compound	system	functional	remark	a_iso(¹¹B) [MHz]	b(¹¹B) (A∥ = a + 2b) [MHz]	CQ(¹¹B) [MHz]	Voronoi spin population of the atom [electrons]
cubic BN	manganese-on-boron substitution (Mn_B), charge 0, spin 2, about D2d symmetry, nucleus: B with 4 N at 1.55 to 1.57 Å, 4.44 Å from the atom with the most spin, mean of 12 alike	PBEsol on HSE06 geometries	the ground state is unsure	0.03	0.28	-0.09	0.000